Crystal  Case  Functional  Remark  O-projected weight of the valence band edge  Normalised weight w_Ti at the conduction band edge
perovskite-phase SrTiO3 with Hf occupying 1 of the Ti sites in 4 formula units  biaxially strained (001) film, ε = -1%, space group P4  r2SCAN+rVV10  not checked against measurements; functionals give different space groups; for one orientation of the dopants  0.97  0.96